| crystal | space group | functional | result |
|---|---|---|---|
| CsAgAu2Se2 | C2/m, #12 | r2SCAN+rVV10 | Au–Se nearest-neighbor distance 2.45 Å; Ag–Se nearest-neighbor distance 2.52 Å; Cs–Se nearest-neighbor distance 3.61 Å |
| Ti3AuAl2 | P4/mmm, #123 | DFT-r2SCAN | Im ε_inter at ħω = 3 eV 13; Im ε_inter at ħω = 5 eV 8.7 |
| PtPSe4 | C2/m, #12 | r2SCAN+rVV10 | electron occupation of the 5d subshell per platinum atom 8.4; occupied Pt 5d band centre relative to E_F -4.69 eV; electron occupation of the 3p subshell per phosphorus atom 2.9; electron occupation of the 4p subshell per selenium atom 4.2; occupied Se 4p band centre relative to E_F -3.78 eV |
| Tutton salt Cs2Cr(SO4)2·6H2O | - | r2SCAN+U | H–O nearest-neighbor distance 0.98 Å; S–O nearest-neighbor distance 1.47 Å; Cr–O nearest-neighbor distance 2.05 Å; Cs–O nearest-neighbor distance 3.12 Å |
| Heusler TmAu2In | - | DFT-r2SCAN | Im ε_inter at ħω = 0.5 eV 16; Im ε_inter at ħω = 0.75 eV 45; Im ε_inter at ħω = 1 eV 47; Im ε_inter at ħω = 1.25 eV 39; Im ε_inter at ħω = 1.5 eV 34; Im ε_inter at ħω = 2 eV 10 |
| Ni9Ge4B2 | I-42m, #121 | DFT-r2SCAN | width of the hyperbolic region 0.00 eV; ⟨ε_2^inter⟩ (800–2500 nm) 37 |
| Ca4ZnIn3 | P4/mmm | DFT-r2SCAN | orbital-resolved DOS at E_F for Ca 3d (eV⁻¹ per Ca atom) 0.34; orbital-resolved DOS at E_F for Zn 3d (eV⁻¹ per Zn atom) 0.005; orbital-resolved DOS at E_F for In 5s (eV⁻¹ per In atom) 0.043; orbital-resolved DOS at E_F for In 5p (eV⁻¹ per In atom) 0.46 |
| La8Si5As | I-4, #82 | DFT-r2SCAN | Im ε_inter at ħω = 0.5 eV 18; Im ε_inter at ħω = 0.75 eV 26; Im ε_inter at ħω = 1 eV 24; Im ε_inter at ħω = 1.25 eV 23; Im ε_inter at ħω = 1.5 eV 19; Im ε_inter at ħω = 2 eV 14 |